First-principles data

With RPBE//rev-vdW-DF2, we obtain for H/Ru(10-15) (EtCp precoverage 1.8 nm⁻²) (surface cell area 1.69 nm²) (remark: the same calculation in rev-vdW-DF2 missed its lab check on clean surfaces) a formation energy (against H2(g)) of -0.50 eV.
Calculations on CH3CHI adsorbed on (111)-oriented iridium after prior adsorption of 1.9 C₅H₅ groups per nm² (surface cell area 1.61 nm²) with optB88-vdW//rev-vdW-DF2 (remark: the same calculation in rev-vdW-DF2 missed its lab check on clean surfaces; the layer has a lower arrangement that the search missed) yield a formation energy (against CH4(g), HI(g) and H2(g)) of 0.61 eV.